Calculated properties

[optB88-vdW] tin lead tungsten sulfide SnPbW2S8 in No. 1 (remark: doubtful: it includes the strain energy of another functional's geometry): E_mix (ref. SnWS4 and PbWS4, both Cm) = 6.803 meV per atom